{"compound": "amorphous-phase HfSiO4", "system": "reaction Si-O + H2O → Si-OH + H-O of one molecule with one Si-O bond, one representative site, d(Si–O) = 1.62 Å, ∠Si–O–Si = 133°, attacked Si bound to 4 O, leaving O to 2 Si", "method": "PBE0-D3(BJ) on r²SCAN+rVV10 geometries", "remark": "barely checked against measurements; a learned potential made the glass; probably about 0.2 eV too low, to judge by coupled cluster on molecules; the search is unsure in glasses with a metal", "saddle-point energy (isolated molecule + pristine glass taken as zero) [eV]": 1.49, "barrier to reaction from the molecule's energetically most favourable state beside the bond [eV]": 1.86}
{"compound": "Si(111), with one F on each top Si atom", "system": "etch step (*Si)3SiF + Cl(g) → (*Si)2SiClF + *Si• (Cl• breaking the Si-Si back bond), 1.15 nm² cell", "method": "r²SCAN+rVV10", "remark": "this method missed its lab check on barriers; a barrierless path may exist; its electronic state is in doubt; semilocal DFT tends to lower or remove radicals' barriers; the saddle may be that of another motion; without the halogen atom's spin-orbit coupling", "transition-state energy relative to the separated reactants [eV]": -1.31}
{"compound": "native copper oxide modeled as Cu2O(100) with 5.6 bridging OH nm⁻²", "system": "reaction O-H* + HfCl4 → O-HfCl3* + HCl at a full inhibitor layer of (dimethylamino)trimethylsilane (bound by SiMe3(NMe2) + H* → SiC3H9* + C2H7N; 2.8 per nm²), less one molecule per cell,, 1.43 nm² periodic slab model", "method": "optB88-vdW//r²SCAN+rVV10", "remark": "not checked against measurements", "transition-state energy relative to the separated reactants [eV]": -0.47, "activation barrier from the adsorbed state [eV]": 1.11, "ΔE_TS = E_TS(with inhibitor) − E_TS(without inhibitor), best site on each surface [eV]": 0.21, "reaction energy from the separated reactants to the adsorbed products [eV]": -0.62, "overall reaction energy, separated reactants to separated products [eV]": -0.46}
{"compound": "organosilicate glass (SiCOH) with CH3/Si = 1/3 (Si30C10O55H30 model)", "system": "reaction Si-O + H2O → Si-OH + H-O of one molecule with one Si-O bond, scissile bond 1.63 Å, one site picked for low product energy, Si reaction center bound to 3 O and 1 C, departing O bound to 2 Si at 151° from the scissile bond", "method": "r²SCAN+rVV10", "remark": "barely checked against measurements; the glass is a bond-switching model; probably about 0.2 eV too low, to judge by coupled cluster on molecules", "saddle-point energy (isolated molecule + pristine glass taken as zero) [eV]": 0.98, "barrier to reaction from the molecule's energetically most favourable state beside the bond [eV]": 0.99}
{"compound": "amorphous SiO2 with 4.1 OH/nm²", "system": "reaction O-[C3H9Si]* + Hf(NO3)4 → O-Hf(NO3)3* + [C3H9Si]NO3 at a full inhibitor layer of (dimethylamino)trimethylsilane (bound by SiMe3(NMe2) + H* → SiC3H9* + C2H7N; 2.8 per nm²), 1.45 nm² periodic slab model", "method": "ωB97M-V//r²SCAN+rVV10", "remark": "not checked against measurements; one patch of a glass that a learned potential made; the slab has a lower form", "transition-state energy relative to the separated reactants [eV]": 0.97, "activation barrier from the adsorbed state [eV]": 1.76, "reaction energy from the separated reactants to the adsorbed products [eV]": 0.22, "overall reaction energy, separated reactants to separated products [eV]": 0.08}
{"compound": "bare Ru(0001)", "system": "reaction Ti(NMe2)4 → Ti(NMe2)3* + NMe2* (Ti(NMe2)4 = tetrakis(dimethylamido)titanium) at a full inhibitor layer of acetic acid (bound by AcOH → C2H3O2* + ½ H2; 7.6 per nm²), 1.57 nm² cell", "method": "rev-vdW-DF2//r²SCAN+rVV10", "remark": "not checked against measurements; from a constrained structure, not a true saddle; its electronic state is in doubt; the inhibitors move aside, over an unknown barrier", "transition-state energy relative to the separated reactants [eV]": 6.26, "activation barrier from the adsorbed state [eV]": 6.73, "ΔE_TS = E_TS(with inhibitor) − E_TS(without inhibitor), best site on each surface [eV]": 8.57}
{"compound": "hydrogenated amorphous silicon carbon nitride (SiCN:H) with 39 at.% H (model composition Si36N22C28H54)", "system": "reaction Si-CH3 + H2O → Si-OH + CH4 of one molecule with one Si-CH3 bond, scission of a representative 1.86 Å bond, with 2 N and 2 C around the attacked silicon and 3 H and 1 Si around the leaving carbon, whose other bonds lie 110°, 110° and 113° from it", "method": "r²SCAN+rVV10", "remark": "barely checked against measurements; the glass is a bond-switching model; probably about 0.2 eV too low, to judge by coupled cluster on molecules", "saddle-point energy (isolated molecule + pristine glass taken as zero) [eV]": 1.72, "barrier to reaction from the molecule's energetically most favourable state beside the bond [eV]": 2.24}
{"compound": "amorphous-phase CaMgSi2O6", "system": "reaction Si-O + H2O → Si-OH + H-O of one molecule with one Si-O bond, for one 1.61 Å Si–O bond chosen for a low-energy transition state, attacked Si bonded to 4 O, leaving O bonded to 1 Si and 3 Ca at 94°, 105° and 136° to that bond", "method": "rev-vdW-DF2 on r²SCAN+rVV10 geometries", "remark": "barely checked against measurements; a learned potential made the glass; other bonds change too; probably about 0.2 eV too low, to judge by coupled cluster on molecules; the search is unsure in glasses with a metal; the highest of 2 saddles; the attacked bond doesn't fully break", "saddle-point energy (isolated molecule + pristine glass taken as zero) [eV]": 0.31}
{"compound": "disordered RuO2 on Ru(0001) with an OH density of 3.8 nm⁻² (ruthenium native-oxide model)", "system": "reaction O-H* + Ru(tmm)(CO)3 → O-Ru(CO)3(tmm·H)* (Ru(tmm)(CO)3 = tricarbonyl(trimethylenemethane)ruthenium), 1.57 nm² periodic slab model", "method": "rev-vdW-DF2//r²SCAN+rVV10", "remark": "r2SCAN+rVV10 missed its lab check on barriers; a lower path may exist; its electronic state is in doubt; one patch of a glass that a learned potential made", "transition-state energy relative to the separated reactants [eV]": 0.11}
{"compound": "bare Cu(111)", "system": "reaction Hf(NMe2)4 → C8H23HfN4* + H* (by C-H scission; Hf(NMe2)4 = tetrakis(dimethylamido)hafnium) at a full inhibitor layer of benzenethiol (bound by PhSH → C6H5S* + ½ H2; 5.4 per nm²), less one molecule per cell,, 1.48 nm² cell", "method": "optB88-vdW//r²SCAN+rVV10", "remark": "not checked against measurements; a higher saddle may lie on the way; a surface atom is drawn up, over an unknown barrier; an unconfirmed saddle; the inhibitors move aside, over an unknown barrier", "transition-state energy relative to the separated reactants [eV]": 1.92, "activation barrier from the adsorbed state [eV]": 2.75}
{"compound": "amorphous Si30B8O72 (borosilicate glass, 4 B : 15 Si)", "system": "reaction B-O + HF → B-F + H-O of one molecule with one B-O bond, attack on B in one BO3 unit, breaking a representative 1.36 Å bond to the O that bridges 1 B and 1 Si at 143°", "method": "r²SCAN on r²SCAN+rVV10 geometries", "remark": "barely checked against measurements; the glass is a bond-switching model; probably about 0.2 eV too low, to judge by coupled cluster on molecules", "saddle-point energy (isolated molecule + pristine glass taken as zero) [eV]": 0.80, "barrier to reaction from the molecule's energetically most favourable state beside the bond [eV]": 1.09}
{"compound": "amorphous HfO2 with 6.7 OH per nm²", "system": "reaction [CH3O3S]* + HfCl4 → Cl* + [CH3O3S]HfCl3* at a full inhibitor layer of methanesulfonic acid (bound by MeSO3H + OH* → CH3SO3* + H2O; 4.2 per nm²), less one molecule per cell,, 1.19 nm² cell", "method": "HSE06-D3(BJ)//r²SCAN+rVV10", "remark": "not checked against measurements; one patch of a glass that a learned potential made; other bonds change too; the reference layer relaxed to a lower form", "transition-state energy relative to the separated reactants [eV]": -0.58, "activation barrier from the adsorbed state [eV]": 0.75, "reaction energy from the separated reactants to the adsorbed products [eV]": -0.95}
{"compound": "amorphous Ta2O5 with 4.7 OH per nm²", "system": "reaction O-H* + MoCl5 → O-MoCl4* + HCl at a full inhibitor layer of butanethiol (bound by BuSH + OH* → C4H9S* + H2O; 3.1 per nm²), 1.27 nm² cell", "method": "HSE06-D3(BJ)//r²SCAN+rVV10", "remark": "not checked against measurements; from a constrained structure, not a true saddle; one patch of a glass that a learned potential made; other bonds change too; the reference layer relaxed to a lower form; the slab has a lower form", "transition-state energy relative to the separated reactants [eV]": -0.98, "ΔE_TS = E_TS(with inhibitor) − E_TS(without inhibitor), best site on each surface [eV]": 1.47}
{"compound": "clean Co(0001)", "system": "reaction Ru(EtCp)2 → C14H17Ru* + H* (by C-H scission; Ru(EtCp)2 = bis(ethylcyclopentadienyl)ruthenium) at a full inhibitor layer of 3-hexyne (bound by hexyne → C6H9* + ½ H2; 3.4 per nm²), 1.47 nm² periodic slab model", "method": "r²SCAN+rVV10", "remark": "not checked against measurements; a higher saddle may lie on the way; an unconfirmed saddle", "transition-state energy relative to the separated reactants [eV]": 1.43, "activation barrier from the adsorbed state [eV]": 2.18, "ΔE_TS = E_TS(with inhibitor) − E_TS(without inhibitor), best site on each surface [eV]": 2.05}
{"compound": "clean Pt(111)", "system": "reaction Ru(tmm)(CO)3 → Ru(tmm)(CO)2* + CO* (Ru(tmm)(CO)3 = tricarbonyl(trimethylenemethane)ruthenium) at a full inhibitor layer of ethanol (bound by EtOH → C2H5O* + ½ H2; 4.2 per nm²), less one molecule per cell,, 1.67 nm² periodic slab model", "method": "r²SCAN+rVV10", "remark": "not checked against measurements; the top may be a constrained point on the way into the layer", "transition-state energy relative to the separated reactants [eV]": 0.12, "ΔE_TS = E_TS(with inhibitor) − E_TS(without inhibitor), best site on each surface [eV]": 3.81}
{"compound": "amorphous SiO2 with one OH group to six Si (modelled as Si36O75H6)", "system": "reaction Si-OH + HF → Si-F + H2O of one molecule with one Si-OH bond, mean over 3 typical bonds", "method": "r²SCAN on r²SCAN+rVV10 geometries", "remark": "barely checked against measurements; the glass is a bond-switching model; probably about 0.2 eV too low, to judge by coupled cluster on molecules; at some sites a higher saddle may lie on the way", "saddle-point energy (isolated molecule + pristine glass taken as zero) [eV]": 0.73, "barrier to reaction from the molecule's energetically most favourable state beside the bond [eV]": 1.15}